Simulation summary

crystal	space group	case	functional	remark	result	experiment
BaSr2V3O9	P-3m1	-	MACE-MPA-0 (machine-learned potential)	doubtful: the cell and its end members may not have kept one structure	mixing enthalpy with respect to Pm-3m BaVO<sub>3</sub> and Pm-3m SrVO<sub>3</sub> 3.222 meV/atom	-
PtCo3Al4	Im-3m	-	PBEsol+DMFT	-	largest lasting magnetic moment of any d shell in the paramagnetic regime 0.364 μ_B; maximum equal-time d-shell moment 1.361 μ_B; effective mass enhancement 1.687	-
CoPtCu4	P-3m1	(11-20) surface, 7.8 Å film	HSE06	-	calculated electronic band gap 0.00 eV	-
Pb1 Se1(10-10)	P6<sub>3</sub>/mmc	3.6 Å film	HSE06	doubtful: it includes the strain energy of another functional's geometry	specific surface energy 0.44 J/m²	-
Ge1 Mg1 Pt4 Zn2	P4/mmm	-	PBEsol	-	density of states within about 0.4 eV of the Fermi energy 0.281 states/eV per atom; Voigt–Reuss–Hill shear modulus 67.77 GPa; Hill-averaged Young's modulus 180.9 GPa; c<sub>11</sub> 256.4 GPa; c<sub>12</sub> 151.1 GPa; c<sub>13</sub> 147.0 GPa	-
Ba1 Sb2	I4<sub>1</sub>/amd	-	MACE-MPA-0 (machine-learned potential)	-	c<sub>44</sub> 3.82 GPa; Poisson's ratio from the Hill-averaged bulk and shear moduli 0.476; longitudinal acoustic velocity (polycrystalline average) 2.664 km/s; polycrystalline shear wave velocity 0.574 km/s; Debye temperature derived from elastic moduli 60.48 K	-
Mg2 Se2 Te3 Zn3	R3m	-	MACE-MPA-0+D3(BJ) (machine-learned potential)	-	Voigt–Reuss–Hill shear modulus 17.59 GPa; Hill-averaged Young's modulus 47.14 GPa; c<sub>11</sub> 76.19 GPa; c<sub>12</sub> 36.43 GPa; c<sub>13</sub> 31.65 GPa; c<sub>33</sub> 90.94 GPa	-
As3 Ga2 In1	Pmm2	V<sub>Ga</sub><sup>×</sup> center (site 2 of 3), 24-atom cell	LDA	-	calculated energy separation between the highest filled and lowest empty states 0.000 eV	-
Mo2 S3 Se3 Ti1	Cm	P<sub>S</sub> center (next to 1 Mo and 2 Ti), 1 in 9	r²SCAN+D3(BJ)	-	cell parameter a 12.37 Å; b-axis length 3.321 Å; c 10.05 Å; average of the 3 shortest interatomic distances from the doping site 2.371 Å; volumetric strain based on volume per atom 1.196 %	-
Cd1 S3 Te1 Zn3	R3m	Cd<sub>Zn</sub><sup>×</sup> center, 32-atom cell	HSE06	-	calculated largest gap near E<sub>F</sub> 1.957 eV; calculated energy separation between the highest filled and lowest empty states 1.957 eV	-
D022 NbAl<sub>3</sub>	-	-	r²SCAN+rVV10	-	calculated electronic band gap 0.00 eV	NbAl3 (phase not stated): band gap 0 eV (metallic, no gap)
Br6 Li1 Rb2 Rh1(11-20)	P-3m1	7.3 Å film	HSE06	-	specific surface energy 0.12 J/m²	-
AlB2-type HfB<sub>2</sub>(10-11)	-	10.6 Å film	HSE06	-	electron work function 4.30 eV	HfB2 (P6/mmm): work function 3.5 eV (thermionic emission)
Au1 P1 Sr1(100)	I4<sub>1</sub>md	10.7 Å film	HSE06	doubtful: this k-mesh is coarse for a metal	electron work function 3.29 eV	-
Al1 Pt2 Y1	R-3m	-	r2SCAN	-	formation energy per atom -1.21 eV/atom	-
Si5 Sn3	Pmm2	Si<sub>Sn</sub><sup>×</sup> center (site 1 of 3), 32-atom cell	mBEEF	-	calculated largest gap near E<sub>F</sub> 0.235 eV; calculated energy separation between the highest filled and lowest empty states 0.235 eV	-